DFT results

uncovered (-111) face of HfO2 in the monoclinic phase, one impact of a neutral 25 eV N atom, target at 0 K, bombarded at normal incidence, line of incidence 0.80 Å from O (1.2 Å below the surface) and 1.59 Å from Hf (1.2 Å below), depth zero at the highest host atom, negative on the vacuum side by r2SCAN molecular dynamics (remark: the total energy wasn't well conserved; one trajectory, not a mean) => projectile KE after 18.6 fs 13.86 eV, projectile KE after 23.1 fs 11.07 eV, projectile KE after 64.1 fs 4.24 eV, projectile KE after 130.4 fs 0.92 eV, projectile KE after 230.6 fs 0.39 eV, projectile KE after 373.3 fs 0.62 eV